Computed values

Boltzmann equation in PET-MAD, on a structure that the potential relaxed and DFT didn't run on CsCuTeO3 (C2/m), temperature: 300 finished: share of the lattice thermal conductivity that is tunnelling between modes at 300 K by the Boltzmann equation in a learned potential = 28 %, share of the heat-carrying phonons' scattering that is by four-phonon collisions at 300 K by the Boltzmann equation in a learned potential = 22 %, free path beyond which half of the heat is carried at 300 K by the Boltzmann equation in a learned potential = 5.4 nm
Boltzmann equation in PET-MAD, on a structure that the potential relaxed and DFT didn't run on K2NbAsO2 (Cmc21), temperature: 300 finished: share of the lattice thermal conductivity that is tunnelling between modes at 300 K by the Boltzmann equation in a learned potential = 18 %, share of the heat-carrying phonons' scattering that is by four-phonon collisions at 300 K by the Boltzmann equation in a learned potential = 19 %, free path beyond which half of the heat is carried at 300 K by the Boltzmann equation in a learned potential = 9.2 nm
Boltzmann equation in PET-MAD, on a structure that the potential relaxed and DFT didn't run on La2GeBr2 (R-3m), temperature: 300 finished: share of the lattice thermal conductivity that is tunnelling between modes at 300 K by the Boltzmann equation in a learned potential = 2 %, share of the heat-carrying phonons' scattering that is by four-phonon collisions at 300 K by the Boltzmann equation in a learned potential = 8 %, free path beyond which half of the heat is carried at 300 K by the Boltzmann equation in a learned potential = 23.4 nm
Boltzmann equation in PET-OMat, on a structure that the potential relaxed and DFT didn't run on Tm2UO6 (P321), temperature: 300 finished: share of the lattice thermal conductivity that is tunnelling between modes at 300 K by the Boltzmann equation in a learned potential = 10 %, share of the heat-carrying phonons' scattering that is by four-phonon collisions at 300 K by the Boltzmann equation in a learned potential = 3 %, free path beyond which half of the heat is carried at 300 K by the Boltzmann equation in a learned potential = 49.0 nm
Boltzmann equation in PET-MAD, on a structure that the potential relaxed and DFT didn't run on Ba3CaBi2Te (P212121), temperature: 300 finished: share of the lattice thermal conductivity that is tunnelling between modes at 300 K by the Boltzmann equation in a learned potential = 22 %, share of the heat-carrying phonons' scattering that is by four-phonon collisions at 300 K by the Boltzmann equation in a learned potential = 6 %, free path beyond which half of the heat is carried at 300 K by the Boltzmann equation in a learned potential = 13.9 nm
Boltzmann equation in PET-MAD, on a structure that the potential relaxed and DFT didn't run on Mg3ZrN3F (Pm-3m), temperature: 300 finished: share of the lattice thermal conductivity that is tunnelling between modes at 300 K by the Boltzmann equation in a learned potential = 3 %, share of the heat-carrying phonons' scattering that is by four-phonon collisions at 300 K by the Boltzmann equation in a learned potential = 7 %, free path beyond which half of the heat is carried at 300 K by the Boltzmann equation in a learned potential = 79.2 nm
Boltzmann equation in PET-MAD, on a structure that the potential relaxed and DFT didn't run on RbSrBiO3 (P63), temperature: 300 finished: share of the lattice thermal conductivity that is tunnelling between modes at 300 K by the Boltzmann equation in a learned potential = 22 %, share of the heat-carrying phonons' scattering that is by four-phonon collisions at 300 K by the Boltzmann equation in a learned potential = 21 %, free path beyond which half of the heat is carried at 300 K by the Boltzmann equation in a learned potential = 5.7 nm
Boltzmann equation in PET-MAD, on a structure that the potential relaxed and DFT didn't run on La6WO12 (R-3), temperature: 300 finished: share of the lattice thermal conductivity that is tunnelling between modes at 300 K by the Boltzmann equation in a learned potential = 16 %, share of the heat-carrying phonons' scattering that is by four-phonon collisions at 300 K by the Boltzmann equation in a learned potential = 4 %, free path beyond which half of the heat is carried at 300 K by the Boltzmann equation in a learned potential = 26.4 nm
Boltzmann equation in PET-MAD, on a structure that the potential relaxed and DFT didn't run on beta-platinum dioxide (Pnnm), temperature: 300 finished: share of the lattice thermal conductivity that is tunnelling between modes at 300 K by the Boltzmann equation in a learned potential = 0.0 %, share of the heat-carrying phonons' scattering that is by four-phonon collisions at 300 K by the Boltzmann equation in a learned potential = 4 %, free path beyond which half of the heat is carried at 300 K by the Boltzmann equation in a learned potential = 73.5 nm
Boltzmann equation in PET-OMat, on a structure that the potential relaxed and DFT didn't run on barium hexafluoronickelate(IV) (R-3), temperature: 300 finished: share of the lattice thermal conductivity that is tunnelling between modes at 300 K by the Boltzmann equation in a learned potential = 8 %, share of the heat-carrying phonons' scattering that is by four-phonon collisions at 300 K by the Boltzmann equation in a learned potential = 27 %, free path beyond which half of the heat is carried at 300 K by the Boltzmann equation in a learned potential = 7.7 nm
Boltzmann equation in PET-MAD, on a structure that the potential relaxed and DFT didn't run on CaZnNI (Cmcm), temperature: 300 finished: share of the lattice thermal conductivity that is tunnelling between modes at 300 K by the Boltzmann equation in a learned potential = 2 %, share of the heat-carrying phonons' scattering that is by four-phonon collisions at 300 K by the Boltzmann equation in a learned potential = 14 %, free path beyond which half of the heat is carried at 300 K by the Boltzmann equation in a learned potential = 29.6 nm
Boltzmann equation in PET-MAD, on a structure that the potential relaxed and DFT didn't run on KBa4BiP2 (I4/mcm), temperature: 300 finished: share of the lattice thermal conductivity that is tunnelling between modes at 300 K by the Boltzmann equation in a learned potential = 8 %, share of the heat-carrying phonons' scattering that is by four-phonon collisions at 300 K by the Boltzmann equation in a learned potential = 11 %, free path beyond which half of the heat is carried at 300 K by the Boltzmann equation in a learned potential = 21.6 nm